First-principles data

HSE06 run on tetragonal strontium titanium oxide (I4/mcm, tetragonal), Co_{Ti} center, charge 0, spin 1/2, about C1 symmetry, nucleus: Sr with 12 O at 2.68 to 2.83 Å, 3.33 Å from the atom with the most spin (remark: some of the distortion may be the host's own; the isotropic part lacks core polarization) finished: principal ⁸⁷Sr hyperfine value (smallest in size) = -1.33 MHz, principal ⁸⁷Sr hyperfine value (middle in size) = -1.41 MHz, principal ⁸⁷Sr hyperfine value (largest in size) = -2.40 MHz